First-principles data

Task: estimate the Boltzmann equation in r²SCAN result for TlLaSiO4 [P212121] (temperature: 300).
Answer: isotropic average of the lattice thermal conductivity tensor at room temperature (Boltzmann transport, r2SCAN meta-GGA) 1.57 W m⁻¹ K⁻¹, smallest principal value of the lattice thermal conductivity tensor at room temperature from the Boltzmann transport equation with r²SCAN 1.52 W m⁻¹ K⁻¹, κL anisotropy (max/min) at room temperature from the r²SCAN phonon BTE 1.05, r2SCAN average phonon linewidth-to-frequency ratio at room temperature 2.6 % and wave-like tunneling fraction of the lattice thermal conductivity at room temperature from the Boltzmann transport equation with r2SCAN 18.23 %

Task: estimate the Boltzmann equation in r²SCAN result for LaTa7O19 [P1] (temperature: 300).
Answer: isotropic average of the lattice thermal conductivity tensor at room temperature (Boltzmann transport, r2SCAN meta-GGA) 4.56 W m⁻¹ K⁻¹, r2SCAN phonon thermal conductivity κph in the direction of poorest heat conduction at room temperature 1.96 W m⁻¹ K⁻¹, κL,max/κL,min (r2SCAN, 300 K) 4.6, r2SCAN average phonon linewidth-to-frequency ratio at room temperature 2.8 % and wave-like tunneling fraction of the lattice thermal conductivity at room temperature from the Boltzmann transport equation with r2SCAN 16.01 %

Q: What does Boltzmann equation in r²SCAN give for CdMnS2 [P3m1] (temperature: 300) (remark: without scattering by spins)?
A: The isotropic average of the lattice thermal conductivity tensor at room temperature (Boltzmann transport, r2SCAN meta-GGA) is 8.35 W m⁻¹ K⁻¹, the r2SCAN phonon thermal conductivity κph in the direction of poorest heat conduction at room temperature is 5.99 W m⁻¹ K⁻¹ and the κL,max/κL,min (r2SCAN, 300 K) is 1.6.

Task: estimate the Boltzmann equation in r²SCAN result for AlTiSbO6 [P42nm] (temperature: 300).
Answer: isotropic average of the lattice thermal conductivity tensor at room temperature (Boltzmann transport, r2SCAN meta-GGA) 15.56 W m⁻¹ K⁻¹, r2SCAN phonon thermal conductivity κph in the direction of poorest heat conduction at room temperature 15.1 W m⁻¹ K⁻¹, κL anisotropy (max/min) at room temperature from the r²SCAN phonon BTE 1.08, mean relative spectral width of the phonon modes at room temperature from Boltzmann transport theory at the r²SCAN level 1.32 % and wave-like tunneling fraction of the lattice thermal conductivity at room temperature from the Boltzmann transport equation with r2SCAN 3.35 %

Task: estimate the Boltzmann equation in r²SCAN result for KBaYMoO6 [F-43m] (temperature: 300).
Answer: isotropic average of the lattice thermal conductivity tensor at room temperature (Boltzmann transport, r2SCAN meta-GGA) 3.06 W m⁻¹ K⁻¹, smallest principal value of the lattice thermal conductivity tensor at room temperature from the Boltzmann transport equation with r²SCAN 3.06 W m⁻¹ K⁻¹, κL anisotropy (max/min) at room temperature from the r²SCAN phonon BTE 1.00, mean relative spectral width of the phonon modes at room temperature from Boltzmann transport theory at the r²SCAN level 3.84 % and wave-like tunneling fraction of the lattice thermal conductivity at room temperature from the Boltzmann transport equation with r2SCAN 16.51 %

Q: What does Boltzmann equation in r²SCAN give for ScTiO2(BO3) [Cc] (temperature: 300, grain: 20)?
A: The isotropic average of the lattice thermal conductivity tensor at room temperature (Boltzmann transport, r2SCAN meta-GGA) is 5.30 W m⁻¹ K⁻¹, the smallest principal value of the lattice thermal conductivity tensor at room temperature from the Boltzmann transport equation with r²SCAN is 4.54 W m⁻¹ K⁻¹, the κL anisotropy (max/min) at room temperature from the r²SCAN phonon BTE is 1.35, the mean relative spectral width of the phonon modes at room temperature from Boltzmann transport theory at the r²SCAN level is 2.09 %, the wave-like tunneling fraction of the lattice thermal conductivity at room temperature from the Boltzmann transport equation with r2SCAN is 11.62 % and the r2SCAN orientationally averaged lattice thermal conductivity κ_lat for 20 nm grains at room temperature is 2.9 W m⁻¹ K⁻¹.

Task: estimate the Boltzmann equation in r²SCAN result for CeHfTaO6 [P312] (temperature: 300) (remark: without scattering by spins).
Answer: isotropic average of the lattice thermal conductivity tensor at room temperature (Boltzmann transport, r2SCAN meta-GGA) 5.67 W m⁻¹ K⁻¹, r2SCAN phonon thermal conductivity κph in the direction of poorest heat conduction at room temperature 4.60 W m⁻¹ K⁻¹ and κL anisotropy (max/min) at room temperature from the r²SCAN phonon BTE 1.34

Task: estimate the Boltzmann equation in r²SCAN result for ZnGaPS [P3m1] (temperature: 300, grain: 20).
Answer: isotropic average of the lattice thermal conductivity tensor at room temperature (Boltzmann transport, r2SCAN meta-GGA) 29.32 W m⁻¹ K⁻¹, smallest principal value of the lattice thermal conductivity tensor at room temperature from the Boltzmann transport equation with r²SCAN 25.37 W m⁻¹ K⁻¹, κL anisotropy (max/min) at room temperature from the r²SCAN phonon BTE 1.23, mean relative spectral width of the phonon modes at room temperature from Boltzmann transport theory at the r²SCAN level 1.29 %, wave-like tunneling fraction of the lattice thermal conductivity at room temperature from the Boltzmann transport equation with r2SCAN 0.94 % and r2SCAN orientationally averaged lattice thermal conductivity κ_lat for 20 nm grains at room temperature 4.03 W m⁻¹ K⁻¹

Task: estimate the Boltzmann equation in r²SCAN result for delafossite CuGaO2 [R-3m] (temperature: 300).
Answer: isotropic average of the lattice thermal conductivity tensor at room temperature (Boltzmann transport, r2SCAN meta-GGA) 29.50 W m⁻¹ K⁻¹, smallest principal value of the lattice thermal conductivity tensor at room temperature from the Boltzmann transport equation with r²SCAN 23.17 W m⁻¹ K⁻¹, κL anisotropy (max/min) at room temperature from the r²SCAN phonon BTE 1.82, mean relative spectral width of the phonon modes at room temperature from Boltzmann transport theory at the r²SCAN level 1.82 % and wave-like tunneling fraction of the lattice thermal conductivity at room temperature from the Boltzmann transport equation with r2SCAN 0.48 %

Task: estimate the Boltzmann equation in r²SCAN+rVV10 result for Ba2Sn [Fm-3m] (temperature: 300).
Answer: isotropic average of the lattice thermal conductivity tensor at room temperature (Boltzmann transport, r2SCAN meta-GGA) 2.60 W m⁻¹ K⁻¹, smallest principal value of the lattice thermal conductivity tensor at room temperature from the Boltzmann transport equation with r²SCAN 2.60 W m⁻¹ K⁻¹, κL anisotropy (max/min) at room temperature from the r²SCAN phonon BTE 1.00, mean relative spectral width of the phonon modes at room temperature from Boltzmann transport theory at the r²SCAN level 3.18 % and wave-like tunneling fraction of the lattice thermal conductivity at room temperature from the Boltzmann transport equation with r2SCAN 2.51 %

Task: estimate the Boltzmann equation in r²SCAN+rVV10 result for Be4GeTe5 [P3m1] (temperature: 300).
Answer: isotropic average of the lattice thermal conductivity tensor at room temperature (Boltzmann transport, r2SCAN meta-GGA) 9.13 W m⁻¹ K⁻¹, vdW-corrected r2SCAN phonon thermal conductivity κph in the direction of poorest heat conduction at room temperature 2.20 W m⁻¹ K⁻¹, ratio of the largest to the smallest principal lattice thermal conductivity at room temperature in r2SCAN with van der Waals interactions 5.7, mean relative phonon linewidth at room temperature (dispersion-corrected r2SCAN) 0.6 % and wave-like tunneling fraction of the lattice thermal conductivity at room temperature from the Boltzmann transport equation with r2SCAN 1.91 %

Task: estimate the Boltzmann equation in r²SCAN+rVV10 result for Cu2Ga4Te7 [C2] (temperature: 300).
Answer: isotropic average of the lattice thermal conductivity tensor at room temperature (Boltzmann transport, r2SCAN meta-GGA) 6.17 W m⁻¹ K⁻¹, smallest principal value of the lattice thermal conductivity tensor at room temperature from the Boltzmann transport equation with r²SCAN 5.71 W m⁻¹ K⁻¹, κL anisotropy (max/min) at room temperature from the r²SCAN phonon BTE 1.18, mean relative spectral width of the phonon modes at room temperature from Boltzmann transport theory at the r²SCAN level 0.91 % and wave-like tunneling fraction of the lattice thermal conductivity at room temperature from the Boltzmann transport equation with r2SCAN 1.36 %

Task: estimate the Boltzmann equation in r²SCAN+rVV10 result for Mo3Te2Se4 [C2/c] (temperature: 300).
Answer: isotropic average of the lattice thermal conductivity tensor at room temperature (Boltzmann transport, r2SCAN meta-GGA) 21.07 W m⁻¹ K⁻¹, smallest principal value of the lattice thermal conductivity tensor at room temperature from the Boltzmann transport equation with r²SCAN 2.01 W m⁻¹ K⁻¹, κL anisotropy (max/min) at room temperature from the r²SCAN phonon BTE 15.26, mean relative spectral width of the phonon modes at room temperature from Boltzmann transport theory at the r²SCAN level 0.36 % and wave-like tunneling fraction of the lattice thermal conductivity at room temperature from the Boltzmann transport equation with r2SCAN 0.40 %

Task: estimate the Boltzmann equation in r²SCAN+rVV10 result for Bi2SnTe4 [R-3m] (temperature: 300).
Answer: isotropic average of the lattice thermal conductivity tensor at room temperature (Boltzmann transport, r2SCAN meta-GGA) 1.32 W m⁻¹ K⁻¹, smallest principal value of the lattice thermal conductivity tensor at room temperature from the Boltzmann transport equation with r²SCAN 0.59 W m⁻¹ K⁻¹, κL anisotropy (max/min) at room temperature from the r²SCAN phonon BTE 2.86, mean relative spectral width of the phonon modes at room temperature from Boltzmann transport theory at the r²SCAN level 2.78 % and wave-like tunneling fraction of the lattice thermal conductivity at room temperature from the Boltzmann transport equation with r2SCAN 10.63 %

Q: What does Boltzmann equation in r²SCAN give for TaBP2O9 [P2/c] (temperature: 300)?
A: The isotropic average of the lattice thermal conductivity tensor at room temperature (Boltzmann transport, r2SCAN meta-GGA) is 14.36 W m⁻¹ K⁻¹, the r2SCAN phonon thermal conductivity κph in the direction of poorest heat conduction at room temperature is 8.71 W m⁻¹ K⁻¹, the κL,max/κL,min (r2SCAN, 300 K) is 2.5, the r2SCAN average phonon linewidth-to-frequency ratio at room temperature is 0.8 % and the wave-like tunneling fraction of the lattice thermal conductivity at room temperature from the Boltzmann transport equation with r2SCAN is 2.39 %.

Task: estimate the Boltzmann equation in r²SCAN result for CsAsOF2 [P2_12_12_1] (temperature: 300).
Answer: isotropic average of the lattice thermal conductivity tensor at room temperature (Boltzmann transport, r2SCAN meta-GGA) 0.81 W m⁻¹ K⁻¹, smallest principal value of the lattice thermal conductivity tensor at room temperature from the Boltzmann transport equation with r²SCAN 0.45 W m⁻¹ K⁻¹, κL anisotropy (max/min) at room temperature from the r²SCAN phonon BTE 2.39, r2SCAN average phonon linewidth-to-frequency ratio at room temperature 7.2 % and proportion of the phonon thermal conductivity due to interband tunnelling at room temperature in r2SCAN 29 %

Q: What does Boltzmann equation in r²SCAN+rVV10 give for Bi4CoRh3Te4 [R3] (temperature: 300)?
A: The isotropic average of the lattice thermal conductivity tensor at room temperature (Boltzmann transport, r2SCAN meta-GGA) is 9.80 W m⁻¹ K⁻¹, the smallest principal value of the lattice thermal conductivity tensor at room temperature from the Boltzmann transport equation with r²SCAN is 9.57 W m⁻¹ K⁻¹, the κL anisotropy (max/min) at room temperature from the r²SCAN phonon BTE is 1.07, the mean relative spectral width of the phonon modes at room temperature from Boltzmann transport theory at the r²SCAN level is 0.52 % and the wave-like tunneling fraction of the lattice thermal conductivity at room temperature from the Boltzmann transport equation with r2SCAN is 0.66 %.

Task: estimate the Boltzmann equation in r²SCAN result for NaLi2BaYCd2Sb4 [P2_1/m] (temperature: 300).
Answer: isotropic average of the lattice thermal conductivity tensor at room temperature (Boltzmann transport, r2SCAN meta-GGA) 1.04 W m⁻¹ K⁻¹, smallest principal value of the lattice thermal conductivity tensor at room temperature from the Boltzmann transport equation with r²SCAN 0.81 W m⁻¹ K⁻¹, κL anisotropy (max/min) at room temperature from the r²SCAN phonon BTE 1.57, mean relative spectral width of the phonon modes at room temperature from Boltzmann transport theory at the r²SCAN level 4.25 % and wave-like tunneling fraction of the lattice thermal conductivity at room temperature from the Boltzmann transport equation with r2SCAN 18.59 %

Task: estimate the Boltzmann equation in r²SCAN result for La2Hf2O5S2 [I4/mmm] (temperature: 300).
Answer: isotropic average of the lattice thermal conductivity tensor at room temperature (Boltzmann transport, r2SCAN meta-GGA) 9.52 W m⁻¹ K⁻¹, r2SCAN phonon thermal conductivity κph in the direction of poorest heat conduction at room temperature 4.70 W m⁻¹ K⁻¹, κL anisotropy (max/min) at room temperature from the r²SCAN phonon BTE 2.52, mean relative spectral width of the phonon modes at room temperature from Boltzmann transport theory at the r²SCAN level 1.60 % and wave-like tunneling fraction of the lattice thermal conductivity at room temperature from the Boltzmann transport equation with r2SCAN 3.00 %

Q: What does Boltzmann equation in r²SCAN give for AlF3 [Im-3] (temperature: 300, grain: 20)?
A: The isotropic average of the lattice thermal conductivity tensor at room temperature (Boltzmann transport, r2SCAN meta-GGA) is 15.19 W m⁻¹ K⁻¹, the smallest principal value of the lattice thermal conductivity tensor at room temperature from the Boltzmann transport equation with r²SCAN is 15.19 W m⁻¹ K⁻¹, the κL anisotropy (max/min) at room temperature from the r²SCAN phonon BTE is 1.00, the mean relative spectral width of the phonon modes at room temperature from Boltzmann transport theory at the r²SCAN level is 1.24 %, the wave-like tunneling fraction of the lattice thermal conductivity at room temperature from the Boltzmann transport equation with r2SCAN is 7.53 % and the r2SCAN orientationally averaged lattice thermal conductivity κ_lat for 20 nm grains at room temperature is 9.6 W m⁻¹ K⁻¹.
In experiments on AlF3 (phase not stated), the thermal conductivity is 0.31 W/(m K) (cross-plane, 0.194-0.544 um film on sapphire).

Task: estimate the Boltzmann equation in r²SCAN result for PtHfO4 [P2/m] (temperature: 300).
Answer: isotropic average of the lattice thermal conductivity tensor at room temperature (Boltzmann transport, r2SCAN meta-GGA) 22.15 W m⁻¹ K⁻¹, r2SCAN phonon thermal conductivity κph in the direction of poorest heat conduction at room temperature 3.62 W m⁻¹ K⁻¹, κL,max/κL,min (r2SCAN, 300 K) 13.5, r2SCAN average phonon linewidth-to-frequency ratio at room temperature 0.9 % and wave-like tunneling fraction of the lattice thermal conductivity at room temperature from the Boltzmann transport equation with r2SCAN 1.00 %

Q: What does Boltzmann equation in r²SCAN+rVV10 give for Sr2MgBi2 [Cmc2_1] (temperature: 300)?
A: The isotropic average of the lattice thermal conductivity tensor at room temperature (Boltzmann transport, r2SCAN meta-GGA) is 1.54 W m⁻¹ K⁻¹, the smallest principal value of the lattice thermal conductivity tensor at room temperature from the Boltzmann transport equation with r²SCAN is 1.19 W m⁻¹ K⁻¹, the κL anisotropy (max/min) at room temperature from the r²SCAN phonon BTE is 1.68, the mean relative spectral width of the phonon modes at room temperature from Boltzmann transport theory at the r²SCAN level is 1.92 % and the wave-like tunneling fraction of the lattice thermal conductivity at room temperature from the Boltzmann transport equation with r2SCAN is 4.58 %.

Task: estimate the Boltzmann equation in r²SCAN result for KSnSb [R3m] (temperature: 300).
Answer: isotropic average of the lattice thermal conductivity tensor at room temperature (Boltzmann transport, r2SCAN meta-GGA) 2.54 W m⁻¹ K⁻¹, smallest principal value of the lattice thermal conductivity tensor at room temperature from the Boltzmann transport equation with r²SCAN 1.48 W m⁻¹ K⁻¹, κL anisotropy (max/min) at room temperature from the r²SCAN phonon BTE 2.07, mean relative spectral width of the phonon modes at room temperature from Boltzmann transport theory at the r²SCAN level 2.01 % and wave-like tunneling fraction of the lattice thermal conductivity at room temperature from the Boltzmann transport equation with r2SCAN 1.37 %

Q: What does Boltzmann equation in r²SCAN give for ordered GaSb0.8P0.2 [I-4] (temperature: 300)?
A: The isotropic average of the lattice thermal conductivity tensor at room temperature (Boltzmann transport, r2SCAN meta-GGA) is 18.52 W m⁻¹ K⁻¹, the smallest principal value of the lattice thermal conductivity tensor at room temperature from the Boltzmann transport equation with r²SCAN is 18.36 W m⁻¹ K⁻¹, the κL anisotropy (max/min) at room temperature from the r²SCAN phonon BTE is 1.01, the mean relative spectral width of the phonon modes at room temperature from Boltzmann transport theory at the r²SCAN level is 0.44 % and the wave-like tunneling fraction of the lattice thermal conductivity at room temperature from the Boltzmann transport equation with r2SCAN is 0.33 %.

Task: estimate the Boltzmann equation in r²SCAN result for BaNiO3 [P6_3cm] (temperature: 300).
Answer: isotropic average of the lattice thermal conductivity tensor at room temperature (Boltzmann transport, r2SCAN meta-GGA) 13.98 W m⁻¹ K⁻¹, r2SCAN phonon thermal conductivity κph in the direction of poorest heat conduction at room temperature 2.62 W m⁻¹ K⁻¹, κL,max/κL,min (r2SCAN, 300 K) 14.0, r2SCAN average phonon linewidth-to-frequency ratio at room temperature 1.5 % and wave-like tunneling fraction of the lattice thermal conductivity at room temperature from the Boltzmann transport equation with r2SCAN 6.12 %

Task: estimate the Boltzmann equation in r²SCAN result for BeGaNS [R3m] (temperature: 300, grain: 20).
Answer: isotropic average of the lattice thermal conductivity tensor at room temperature (Boltzmann transport, r2SCAN meta-GGA) 71.61 W m⁻¹ K⁻¹, smallest principal value of the lattice thermal conductivity tensor at room temperature from the Boltzmann transport equation with r²SCAN 33.89 W m⁻¹ K⁻¹, κL anisotropy (max/min) at room temperature from the r²SCAN phonon BTE 2.67, mean relative spectral width of the phonon modes at room temperature from Boltzmann transport theory at the r²SCAN level 0.30 %, wave-like tunneling fraction of the lattice thermal conductivity at room temperature from the Boltzmann transport equation with r2SCAN 0.57 % and r2SCAN orientationally averaged lattice thermal conductivity κ_lat for 20 nm grains at room temperature 12.69 W m⁻¹ K⁻¹

Task: estimate the Boltzmann equation in r²SCAN result for KBaHfTaO6 [F-43m] (temperature: 300, grain: 20).
Answer: isotropic average of the lattice thermal conductivity tensor at room temperature (Boltzmann transport, r2SCAN meta-GGA) 9.48 W m⁻¹ K⁻¹, smallest principal value of the lattice thermal conductivity tensor at room temperature from the Boltzmann transport equation with r²SCAN 9.48 W m⁻¹ K⁻¹, κL anisotropy (max/min) at room temperature from the r²SCAN phonon BTE 1.00, mean relative spectral width of the phonon modes at room temperature from Boltzmann transport theory at the r²SCAN level 1.34 %, wave-like tunneling fraction of the lattice thermal conductivity at room temperature from the Boltzmann transport equation with r2SCAN 4.57 % and r2SCAN orientationally averaged lattice thermal conductivity κ_lat for 20 nm grains at room temperature 5.1 W m⁻¹ K⁻¹

Q: What does Boltzmann equation in r²SCAN give for MgO (temperature: 300, grain: 20)?
A: The isotropic average of the lattice thermal conductivity tensor at room temperature (Boltzmann transport, r2SCAN meta-GGA) is 57.99 W m⁻¹ K⁻¹, the smallest principal value of the lattice thermal conductivity tensor at room temperature from the Boltzmann transport equation with r²SCAN is 57.99 W m⁻¹ K⁻¹, the κL anisotropy (max/min) at room temperature from the r²SCAN phonon BTE is 1.00, the mean relative spectral width of the phonon modes at room temperature from Boltzmann transport theory at the r²SCAN level is 0.72 %, the wave-like tunneling fraction of the lattice thermal conductivity at room temperature from the Boltzmann transport equation with r2SCAN is 0.40 % and the r2SCAN orientationally averaged lattice thermal conductivity κ_lat for 20 nm grains at room temperature is 20.0 W m⁻¹ K⁻¹.
Measurements on it find a thermal conductivity of 40 W/(m K) (ceramic, 293 K, dense).

Task: estimate the Boltzmann equation in r²SCAN result for LiMgTa2O4F [P-6c2] (temperature: 300).
Answer: isotropic average of the lattice thermal conductivity tensor at room temperature (Boltzmann transport, r2SCAN meta-GGA) 13.56 W m⁻¹ K⁻¹, r2SCAN phonon thermal conductivity κph in the direction of poorest heat conduction at room temperature 3.67 W m⁻¹ K⁻¹, κL,max/κL,min (r2SCAN, 300 K) 5, r2SCAN average phonon linewidth-to-frequency ratio at room temperature 1.7 % and wave-like tunneling fraction of the lattice thermal conductivity at room temperature from the Boltzmann transport equation with r2SCAN 4.01 %

Task: estimate the Boltzmann equation in r²SCAN result for Tl2CuCdScTe4 [Cm].
Answer: isotropic average of the lattice thermal conductivity tensor at room temperature (Boltzmann transport, r2SCAN meta-GGA) 0.40 W m⁻¹ K⁻¹, smallest principal value of the lattice thermal conductivity tensor at room temperature from the Boltzmann transport equation with r²SCAN 0.26 W m⁻¹ K⁻¹, κL anisotropy (max/min) at room temperature from the r²SCAN phonon BTE 2.23, mean relative spectral width of the phonon modes at room temperature from Boltzmann transport theory at the r²SCAN level 5.88 % and wave-like tunneling fraction of the lattice thermal conductivity at room temperature from the Boltzmann transport equation with r2SCAN 23.99 %

Task: estimate the Boltzmann equation in r²SCAN result for BeAl2GeN4 [I-42m] (temperature: 300).
Answer: isotropic average of the lattice thermal conductivity tensor at room temperature (Boltzmann transport, r2SCAN meta-GGA) 86.71 W m⁻¹ K⁻¹, r2SCAN phonon thermal conductivity κph in the direction of poorest heat conduction at room temperature 85.0 W m⁻¹ K⁻¹, κL anisotropy (max/min) at room temperature from the r²SCAN phonon BTE 1.02, mean relative spectral width of the phonon modes at room temperature from Boltzmann transport theory at the r²SCAN level 0.25 % and wave-like tunneling fraction of the lattice thermal conductivity at room temperature from the Boltzmann transport equation with r2SCAN 0.29 %

Q: What does Boltzmann equation in r²SCAN give for BeNiO2 [P4_2/mmc] (temperature: 300, grain: 20)?
A: The isotropic average of the lattice thermal conductivity tensor at room temperature (Boltzmann transport, r2SCAN meta-GGA) is 134.65 W m⁻¹ K⁻¹, the smallest principal value of the lattice thermal conductivity tensor at room temperature from the Boltzmann transport equation with r²SCAN is 91.14 W m⁻¹ K⁻¹, the κL anisotropy (max/min) at room temperature from the r²SCAN phonon BTE is 1.72, the mean relative spectral width of the phonon modes at room temperature from Boltzmann transport theory at the r²SCAN level is 0.22 %, the wave-like tunneling fraction of the lattice thermal conductivity at room temperature from the Boltzmann transport equation with r2SCAN is 0.16 % and the r2SCAN orientationally averaged lattice thermal conductivity κ_lat for 20 nm grains at room temperature is 24.2 W m⁻¹ K⁻¹.